First-principles data

## S₂Ti (space group P3̄m1, #164), +3% biaxial strain in (0001), no Poisson relaxation
PW91 results
remark: doubtful
N(E) within ~0.2 eV of EF: 0.138 states/eV per atom

## AgCrS₄W (space group P2/m, #10)
r²SCAN results
N(E) within ~0.2 eV of EF: 0.288 states/eV per atom
spin polarization ratio near the Fermi energy: -70.37 %
highest spin magnetic moment among all atomic sites: 2.643 μ_B

## Hf2SSe2Te (space group P3m1), +2.4% biaxial strain in the (0001) plane
SCAN results
N(E) within ~0.2 eV of EF: 0.115 states/eV per atom

## FeS₂Se₂Ti₂ (space group C2/m, #12)
PBE results
N(E) within ~0.2 eV of EF: 0.642 states/eV per atom

## Hg5Sn (space group R32)
r2SCAN+SOC results
N(E) within ~0.2 eV of EF: 0.340 states/eV per atom

## CSi₃ (space group P2₁/m, #11)
PBE results
N(E) within ~0.2 eV of EF: 0.159 states/eV per atom

## cubic perovskite O₃SrTa (space group Pm3̄m, #221)
PBEsol results
remark: doubtful
N(E) within ~0.2 eV of EF: 0.221 states/eV per atom

## NiSi (space group F4̄3m, #216)
PBE results
N(E) within ~0.2 eV of EF: 0.491 states/eV per atom
⟨vF⟩: 8.354 10⁵ m/s
energy relative to the Pmmn phase: 691.9 meV atom⁻¹

## NbSe₄Sn, sheet
PBE results
N(E) within ~0.2 eV of EF: 0.439 states/eV per atom

## ordered Zr₀.₅Hf₀.₅Se₂ (space group P4/mmm, #123), constrained to the ZrVSe₄ lattice
PBEsol results
remark: doubtful
N(E) within ~0.2 eV of EF: 0.380 states/eV per atom

## TiRu2Al (space group Fm-3m), on the lattice of TiNi2Al
WC results
N(E) within ~0.2 eV of EF: 0.798 states/eV per atom
⟨vF⟩: 3.678 10⁵ m/s

## MoTaW₂ (space group F4̄3m, #216), constrained to the TaNbW₂ lattice
PBEsol results
N(E) within ~0.2 eV of EF: 0.435 states/eV per atom
⟨vF⟩: 7.394 10⁵ m/s